* tetragonal Ni2Zr3B2N3 (I4/mmm, tetragonal): r²SCAN volume per atom 10.6 Å3/atom
* monoclinic C12H18N4O2 (C2/c, monoclinic): r2SCAN+rVV10 volume per atom 8.0 Å3/atom
* hexagonal Pt3B (P6322, hexagonal): r²SCAN volume per atom 13.7 Å3/atom
* monoclinic Ca2Ni3Ga2 (C2/m, monoclinic): r²SCAN volume per atom 17.9 Å3/atom
* cubic TiIr2Be (Fm-3m, cubic): r²SCAN volume per atom 13.0 Å3/atom
* hexagonal Ru3Zn (P-6m2, hexagonal): r²SCAN volume per atom 13.6 Å3/atom
* rhombohedral FeCo6Pt12 (R-3, rhombohedral): r²SCAN volume per atom 14.0 Å3/atom
* Li3CuI4 (I-42m): r2SCAN+rVV10 volume per atom 30.5 Å3/atom
* PdCuSn4 (I4/mcm): r²SCAN volume per atom 21.3 Å3/atom
* GaTi3VSe8 (R3m): r²SCAN volume per atom 21.9 Å3/atom
* tetragonal Ti2VPtC (P4/mmm, tetragonal): r²SCAN volume per atom 13.6 Å3/atom
* rhombohedral GdHIF (R-3m, rhombohedral): r2SCAN+rVV10 volume per atom 18.9 Å3/atom